First-principles data

1. Cu₄SnPbTe₆ (space group Cm): DFT (r2SCAN) crystal density 6.369 g/cm3, average nearest-neighbor distance 2.614 Å, a 7.513 Å, lattice parameter b 13.14 Å, unit-cell edge length c 7.508 Å, β (conventional cell) 108.7 °
2. AlB₂N₃ (space group Cm), under 12 GPa: DD-r²SCANH calculated band-gap energy 4.66 eV
3. TiMo2SiC2 (space group P63/mmc): DFT (PBEsol) room-temperature resistivity 71.2 μΩ cm
4. Zr₅Co (space group P4/mmm), [100], [001] shear strain component = +1.5%: optB88-vdW D(E) averaged from about 0.2 eV below to about 0.2 eV above EF 1.143 states/eV per atom